Computed values

Within r2SCAN+rVV10, the etch step (*As)2(*AsH)GaCl → the surface without it + GaCl(g) (GaCl leaving; once the site has reacted with 1 HCl) on uncovered GaAs (110) crystal face (1.35 nm² supercell) (remark: a structure isn't fully relaxed; it's only for a move to another site; the saddle may be that of another motion; charges from the smooth valence density) is found to have a Bader charge of the reacting Ga atom at the transition state of 0.77 e.

The reaction B(C2H5)3(g) + H* → B(C2H5)2* + C2H6(g) (exchange with a surface group; the molecule's C atom bonds to the surface group's H atom, and the rest of the molecule stays on the surface) at a surface Ga atom on H-passivated GaN(0001) (0.75 ML H coverage, 1.05 nm² surface cell) was studied in r2SCAN+rVV10, where its Bader charge of the reacting Ga atom at the transition state equals 1.29 e, its Bader charge of the reacting H atom at the transition state equals -0.42 e, its Bader charge of the reacting B atom at the transition state equals 1.72 e and its Bader charge of the reacting C atom at the transition state equals -0.19 e.

The reaction AsH2C(CH3)3(g) + CH3* → AsHC(CH3)3* + CH4(g) (exchange with a surface group; the molecule's H atom bonds to the surface group's C atom, and the rest of the molecule stays on the surface) at a surface Ga atom on otherwise clean GaP(001)-2×4 with mixed dimers (with H bonded to a neighboring P, cell area 2.36 nm²) was studied in r2SCAN+rVV10 (remark: charges from the smooth valence density), where its Bader charge of the reacting Ga atom at the transition state equals 0.56 e, its Bader charge of the reacting C atom at the transition state equals -0.41 e, its Bader charge of the reacting As atom at the transition state equals 0.27 e and its Bader charge of the reacting H atom at the transition state equals 0.15 e.

The reaction NH3(g) + CH3* → NH2* + CH4(g) (exchange with a surface group; the molecule's H atom bonds to the surface group's C atom, and the rest of the molecule stays on the surface) at a surface Ga atom on otherwise clean In0.25Ga0.75N(10-10) (a neighbouring N bears H, 1.39 nm² cell) was studied in r2SCAN+rVV10 (remark: one random arrangement of the alloy; the saddle covers only a later part of the step), where its Bader charge of the reacting Ga atom at the transition state equals 1.69 e, its Bader charge of the reacting C atom at the transition state equals -0.44 e, its Bader charge of the reacting N atom at the transition state equals -1.25 e and its Bader charge of the reacting H atom at the transition state equals 0.38 e.